Simulation summary

At the r²SCAN level, Ba5Mg30P7 (P4/mmm) shows a volume per atom of 24.4 Å³ per atom.

According to r²SCAN, BaSiS3 (#194) has a net magnetic moment μ of 0.00 Bohr magnetons per atom.

At the r²SCAN level, SrAuIn2 (Cmcm) shows a heat of formation of -0.64 eV per atom.

According to r2SCAN+rVV10, RbKLuF5 (C2/m) has a calculated density of 4.80 g cm⁻³, a decomposition energy (negative if stable) of 26 meV/atom and a cohesion energy of 5.09 eV per atom.